- monoclinic Lu2Hf2O7 (lutetium hafnate) in C2/m: DFT (r2SCAN) E_f -3.72 eV/atom